With r²SCAN on HSE06 geometries, we obtain for the point defect W_Al in wurtzite AlN (charge -1, spin 2, about Cs symmetry, nucleus: N with 3 Al at 1.85 to 1.87 Å and 1 W at 2.09 Å, 2.09 Å from the atom with the most spin) (remark: sensitive to the k-mesh) a quadrupole coupling eQVzz/h of ¹⁴N of 0.73 MHz and a net spin on the atom (in its Voronoi cell) of 0.159 electrons.